{"formula": "rutile TiO2", "sg": "P42/mnm", "case": "Tc on Ti's site, charge 0, spin 3/2, about D2h symmetry, nucleus: Ti with 6 O at 1.93 to 2.00 Å, 2.98 Å from the atom with the most spin, mean of 2 alike", "xc": "PBEsol on HSE06 geometries", "Voronoi spin population of the atom [electrons]": 0.027}
{"formula": "a-InGaZnO (In:Ga:Zn = 1:3:6)", "case": "O atom (bonded to 4 Zn; to 3 Zn without the defect; 2.78 Å from the defect) at an O vacancy holding one H (charge -1; as H on metal; the missing O was bonded to 1 Ga and 3 Zn; nearest metals Zn at 1.7 Å, Ga at 1.8 Å, Zn at 2.1 Å, Zn at 2.1 Å and Ga at 3.4 Å)", "xc": "r²SCAN", "remark": "not checked against measurements; a learned potential made the glass; it may ionize in a larger cell; metals trap two of the electrons, and in HSE06 such forms are almost never as stable as charge +1; without the cell's charged background, about 0.2 eV higher per unit of positive charge; with the core hole its sign may differ", "O 1s binding energy shift in the initial-state approximation, relative to the O mean in the pristine film [eV]": -0.46, "initial-state O 1s core-level shift (CLS) from the same atom's binding energy in the pristine structure [eV]": 0.38}
{"formula": "W-site Pd in amorphous W64B20N16", "case": "site average", "xc": "RPBE on r²SCAN geometries", "remark": "not checked against measurements; a learned potential made the glass; sites were chosen for an easy hop of the host's atom", "binding energy to a neighboring W vacancy (positive = attractive) [eV]": 0.35, "barrier to jump into a neighbouring W vacancy [eV]": 0.29, "vacancy-assisted diffusion activation energy measured from the W self-diffusion value (difference of migration barriers, less the binding to the vacancy) [eV]": -0.81}
{"formula": "SiH3CH3(ads) → SiH2CH3(ads) + H(ads) on Ni-terminated δ-Ni2Si(100) (axes b < a < c), Cl-precovered at 5.7 nm⁻²", "case": "1.05 nm² surface supercell", "xc": "rev-vdW-DF2", "remark": "not checked against measurements; the layer rearranges into a higher form than its reference, and a lower one may exist", "energy of reaction with all species adsorbed separately [eV]": -0.15}
{"formula": "CaF2(111)", "case": "reaction Ca(OCH3)* + F* → Ca vacancy + CaF(OCH3)(g) at a top Ca atom (originally bonded to 7 F), 1.52 nm² cell", "xc": "RPBE//r²SCAN+rVV10", "remark": "not checked against measurements", "energy to desorb the etch product [eV]": 4.54}
{"formula": "hydroxylated (001) face of monoclinic-phase ZrO2 bearing 7.5 bridging OH groups per square nanometer", "case": "C atom (in C9H17N2Zr; bonded to 3 H and N; C-N 1.45 Å; one of 2 alike) of the adsorbed product of the step O-H* + ZrCp(NMe2)3 → O-Zr(C5H5)(NMe2)2* + HNMe2, surface coverage 0.93 nm⁻²", "xc": "r²SCAN ΔSCF on r²SCAN+rVV10 geometries", "remark": "its lab check passed, but had no case like this; the product may have lower forms", "binding energy Eb of the carbon 1s level with respect to the vacuum level of the surface without adsorbates (calibrated to one measured line) [eV]": 289.78}
{"formula": "AlCl3 on Al-terminated theta-phase CuAl2(001) with a preadsorbed iodine density of 6.8 × 10¹⁴ atoms/cm²", "case": "1.46 nm² surface supercell", "xc": "rev-vdW-DF2", "remark": "this method missed its lab check on clean surfaces; the surface itself rearranges", "adsorption energy (negative values indicate binding) [eV]": -0.74}
{"formula": "zinc blende AlN with Fe on 4.17% of the cation sites", "case": "stress-free, one quasi-random Al46Fe2N48 cell", "xc": "r²SCAN", "remark": "not checked against measurements", "a-axis length [Å]": 4.377}
{"formula": "hydroxylated monoclinic HfO2(001), with 7.6 bridging OH per nm², then modified (added HCl: 7.6 per nm²)", "case": "recoil ejection of HCl from the surface, HCl kicked as a whole along the outward surface normal, no covalent bonds to the surface, Cl outermost, 1.06 nm² cell, 0 K", "xc": "PBEsol on r²SCAN geometries", "remark": "not checked against measurements", "frozen-fragment dissociation energy for loss of neutral HCl [eV]": 0.43}
{"formula": "Si3N4/GaN system (polar GaN orientations)", "case": "N vacancy (charge +3; 3.7 Å into the amorphous Si3N4 from the interface at the Ga face (0001) of GaN; nearest its centre are N at 1.5 Å, H at 1.6 Å and Si at 2.1 Å) in a stack", "xc": "PBEsol on HSE06 geometries", "remark": "atoms' shifts narrowly missed their lab check; one small model of the interface; includes a wider rearrangement of the stack; a bond of the stack has broken; a lower structure may be missing", "initial-state shift in the 1s binding energy of one nitrogen atom caused by the defect centered 1.5 Å away [eV]": 1.11, "initial-state shift in the 2p binding energy of one silicon atom caused by the defect centered 2.1 Å away [eV]": 1.05, "initial-state shift in the 2p binding energy of one silicon atom caused by the defect centered 2.4 Å away [eV]": 1.27, "initial-state shift in the 1s binding energy of one nitrogen atom caused by the defect centered 2.4 Å away [eV]": 1.03, "initial-state shift in the 2p binding energy of one silicon atom caused by the defect centered 2.5 Å away [eV]": 0.56, "defect-induced N 1s core-level binding energy shift (initial-state approximation, single atom at 2.8 Å from the defect centre, 3rd highest in value of 3 groups there) [eV]": -0.43}
{"formula": "gallium mononitride", "case": "Sn_Ga–Zn_Ga complex, charge 0, atom: Zn with 4 N at 2.00 to 2.04 Å, part of the defect", "xc": "HSE06 ΔSCF on r²SCAN geometries", "remark": "such values missed their lab check, which had only other elements", "ΔEB(Zn 2p) relative to Zn_Ga (q = -1) [eV]": 0.48}
{"formula": "ordered Mg0.5Zn0.5O", "sg": "Pmc21", "case": "Rh_Mg defect, alloy with ordered site occupancies", "xc": "DD-RSH-CAM", "remark": "less sure for a partly filled d or f shell; the host's gap may be too wide", "triple donor level (3+/2+) above Ev [eV]": 1.28, "triple donor level (3+/2+) below Ec [eV]": 4.46, "double donor level (2+/+) above Ev [eV]": 1.70, "double donor level (2+/+) below Ec [eV]": 4.04, "donor level (+/0) above Ev [eV]": 2.63, "donor level (+/0) below Ec [eV]": 3.10}